DFT results

1. AsCa2Li8P3 (space group Pm): r²SCAN E_f -0.99 eV atom⁻¹
2. corundum-type indium sulphide, Cr(In) defect, 1 of 12 replaced: r²SCAN net spin magnetisation per cell 2.997 μ_B, highest spin moment of any atom 3.020 μ_B
3. Ge2N2O (space group Cmc2_1), Se(N) defect, 1 of 16 replaced: HSE calculated largest eigenvalue gap in the neighborhood of the Fermi level 3.299 eV, calculated occupied-unoccupied gap 0.000 eV
4. CrN5Ti4 (space group R-3m), O(N) defect (site 3 of 3), 6.67% O-doped: PBEsol+DMFT largest screened d-shell local moment in the paramagnetic phase 2.278 μ_B, max. d-shell μ_inst 2.671 μ_B